Simulation summary

[PBEsol on HSE06 geometries] InGaZnO4 (IGZO) in No. 10, N interstitial, Ga and Zn ordered in rows, charge +2, spin 1/2, about Cs symmetry, nucleus: In with 6 O at 2.11 to 2.23 Å, 4.46 Å from the atom with the most spin, mean of 2 alike (remark: the sign means little, as η is near 1): C_Q(¹¹⁵In) = 174 MHz